When ZrO2 with the monoclinic P21/c crystal structure (ε_xx = ε_yy = -3% referred to the polar phase's (101) plane, this phase's own lowest-energy orientation) is calculated with r2SCAN+rVV10 (remark: the monoclinic phase is strongly distorted), the mean Bader charge of Zr is 2.69 e and the mean Bader charge of O is -1.34 e.